hybrid DFT (HSE06) gives SrBiAsO6 (space group P312) (+1.2% biaxial strain in the (0001) plane) a volume of 14.3 Å³/atom.

PET-MAD-S 1.6 (machine-learned potential) gives In3AsSb2 (space group P3m1) a formation energy of -0.26 eV/atom.

DFT (r2SCAN) gives LiInAs (space group P-3m1) a density of 4.771 g/cm³, a mean distance to the nearest neighbour of 2.657 Å, a lattice constant a of 4.208 Å, a lattice constant c of 8.927 Å and a mean distance from the As site to its 7 nearest neighbours of 2.674 Å.

WC gives BaNiF6 (space group R-3m) a volume of 13.4 Å³/atom.

DFT (r2SCAN) predicts that GeC (space group R-3m) (-1.5% biaxial strain in the (0001) plane) has a strain normal to the (0001) plane of 0.239 %.

DFT-PBEsol predicts that Sr6ZrO8 (space group Fm-3m) has a bulk modulus of 93 GPa.

hybrid DFT (HSE06) gives PbSi4C3Ge2 (space group Cm) a volume of 15.2 Å³/atom.

HISS predicts that TaIrGe (space group F-43m) (-1% biaxial strain in the (110) plane) has a calculated smallest direct gap of 2.858 eV.

revTPSS predicts that NbW3Ti2C3 (space group P3m1) (remark: doubtful: it includes the strain energy of another functional's geometry) has a formation energy of -0.45 eV/atom.

vdW-DF2 predicts that Cs2AuBr (space group R-3m) has a volume of 51.5 Å³/atom.

EAM (force field) gives TiTa2W3 (space group P-3m1) (remark: without LO-TO splitting) a highest zone-center phonon frequency of 266 cm-1.

DFT-PBEsol predicts that Ti3S (space group Cmcm) has a calculated band gap of 0.00 eV. As measured, Ti3S (phase not stated) has a band gap of 0 eV (metallic, no gap).